Simulation summary

With rVV10, we obtain for WVS3Se (space group P3m1) an average DOS within approximately ±0.4 eV of the Fermi level of 0.248 states/eV per atom, a spin polarization near the Fermi level of -31.71 % and a largest local magnetic moment (spin contribution) of 0.749 μ_B.